With r2SCAN, we obtain for Y4PdAg intermetallic in F-43m a minimum yttrium–palladium bond distance d_min of 2.86 angstrom, a shortest Ag–Ag bond length of 3.17 angstrom and a minimum yttrium–silver bond distance d_min of 3.22 angstrom.